First-principles data

3C-CSi, silicon-site iron (FeSi), 3C polytype, charge 0, spin 2, about C3v symmetry / PBEsol on HSE06 geometries (remark: may be spin-contaminated) / total spin-up minus spin-down population of the C atoms: 0.65 electrons / total spin-up minus spin-down population of the Fe atoms: 2.98 electrons / total spin-up minus spin-down population of the Si atoms: 0.38 electrons